Computed values

NiAs-type scandium monotelluride in No. 194, vanadium atom occupying a Sc lattice site, site fraction 1/24 by PBEsol+DMFT -> largest long-lived d-shell local moment in the paramagnetic state 3.582 Bohr magnetons, largest unscreened (instantaneous) d-shell local moment 3.714 Bohr magnetons
TaVFe4 in F-43m, neutral Ta-on-V antisite, 24-atom cell by PBEsol+DMFT -> largest long-lived d-shell local moment in the paramagnetic state 0.779 Bohr magnetons, largest unscreened (instantaneous) d-shell local moment 2.033 Bohr magnetons
CuMoO4-III in P-1 by PBEsol+DMFT (remark: not the ground state) -> largest long-lived d-shell local moment in the paramagnetic state 0.904 Bohr magnetons, largest unscreened (instantaneous) d-shell local moment 0.973 Bohr magnetons
Ir3Cr in No. 221, Si atom occupying a Cr lattice site (Si_Cr), site fraction 1/8 by PBEsol+DMFT -> largest long-lived d-shell local moment in the paramagnetic state 1.187 Bohr magnetons, largest unscreened (instantaneous) d-shell local moment 2.328 Bohr magnetons
lithium hexafluoroplumbate(IV) (Li2PbF6) in No. 146, Ni atom occupying a Li lattice site (Ni_Li) (site 1 of 2), site fraction 1/8 by PBEsol+DMFT -> largest long-lived d-shell local moment in the paramagnetic state 1.919 Bohr magnetons, largest unscreened (instantaneous) d-shell local moment 1.942 Bohr magnetons
Mn8Si in No. 139 by PBEsol+DMFT -> largest long-lived d-shell local moment in the paramagnetic state 0.563 Bohr magnetons, largest unscreened (instantaneous) d-shell local moment 2.092 Bohr magnetons, m*/m_band 1.717
Cr2Ni5Rh in I4/mmm by PBEsol+DMFT -> largest long-lived d-shell local moment in the paramagnetic state 2.601 Bohr magnetons, largest unscreened (instantaneous) d-shell local moment 3.147 Bohr magnetons
Bi2O2Te in I4/mmm, Co substituting for Bi, 1 in 10 by PBEsol+DMFT -> largest long-lived d-shell local moment in the paramagnetic state 2.851 Bohr magnetons, largest unscreened (instantaneous) d-shell local moment 2.883 Bohr magnetons
Ni4PdCo(11-20) slab in No. 156, t_film = 3.8 Å by PBEsol+DMFT -> largest long-lived d-shell local moment in the paramagnetic state 1.627 Bohr magnetons, largest unscreened (instantaneous) d-shell local moment 1.904 Bohr magnetons, m*/m_band 4.015
Sr3VSi2O8 in P-3m1, neutral Sr vacancy (6-fold site), 42-atom cell by PBEsol+DMFT -> largest long-lived d-shell local moment in the paramagnetic state 2.942 Bohr magnetons, largest unscreened (instantaneous) d-shell local moment 3.017 Bohr magnetons
Co4LaCa in No. 216, neutral Ca-site vacancy (V_Ca), 24-atom host supercell by PBEsol+DMFT -> largest long-lived d-shell local moment in the paramagnetic state 0.955 Bohr magnetons, largest unscreened (instantaneous) d-shell local moment 1.641 Bohr magnetons
ruthenia (RuO2) in No. 205 by PBEsol+DMFT -> largest long-lived d-shell local moment in the paramagnetic state 0.528 Bohr magnetons, largest unscreened (instantaneous) d-shell local moment 1.678 Bohr magnetons
CrTi3TaC5 in R3m, Hf substituting for Ti (site 3 of 3), 1 in 12 by PBEsol+DMFT -> largest long-lived d-shell local moment in the paramagnetic state 1.449 Bohr magnetons, largest unscreened (instantaneous) d-shell local moment 2.308 Bohr magnetons
Co4N in Pm-3m, Cd substituting for Co (14-fold site), 3.12% Cd by PBEsol+DMFT -> largest long-lived d-shell local moment in the paramagnetic state 1.747 Bohr magnetons, largest unscreened (instantaneous) d-shell local moment 1.910 Bohr magnetons
Pd3Au4FeMn in No. 8 by PBEsol+DMFT -> largest long-lived d-shell local moment in the paramagnetic state 4.091 Bohr magnetons, largest unscreened (instantaneous) d-shell local moment 4.165 Bohr magnetons
HMnCl3 in No. 2 by PBEsol+DMFT (remark: not the ground state) -> largest long-lived d-shell local moment in the paramagnetic state 4.869 Bohr magnetons, largest unscreened (instantaneous) d-shell local moment 4.882 Bohr magnetons